DFT results

Q: What does r2SCAN give for B2NAs (space group P-4m2) (+1% biaxial strain in the (001) plane)?
A: The strain normal to the (001) plane is -0.469 %.

Task: estimate the MACE-MPA-0 (machine-learned potential) result for cubic LiAg7 (space group Fm-3m, No. 225).
Answer: energy of formation -0.07 eV/atom

Task: estimate the mBJ result for antifluorite Li2Te (+1.2% uniaxial strain along [111]).
Answer: mean electron mass 0.39 m_e

Q: What does B3LYP give for zinc-blende BeSe (space group F-43m, No. 216) (-2.4% uniaxial strain along [110])?
A: The computed band gap is 3.90 eV.
Measurements on unstrained BeSe (F-43m) find a band gap of 4.2 eV.